DFT results

Compound; System; Theory; Remark; Result
interstitial N at the Σ5 (310)[001] symmetric tilt grain boundary in θ-CuAl2; most stable interstitial site, one solute atom per 0.91 nm²; r2SCAN; not checked against measurements; E_segr vs interstitial solute in bulk CuAl₂ (<0 = bound) -0.18 eV
interstitial N at the coincidence interface of Al-terminated θ-CuAl2(001) with Ti(0001); one solute atom per 1.08 nm², matched at 3:15 surface cells, rotated by 15°, Ti strained by 0.1% and -3.6%; RPBE; "not checked against measurements; an idealized interface, with no sites tried inside the Ti; the partner has distorted; the interface was relaxed in a higher electronic state"; lowest segregation energy relative to an interstitial site in bulk CuAl₂ (negative = favored) -1.81 eV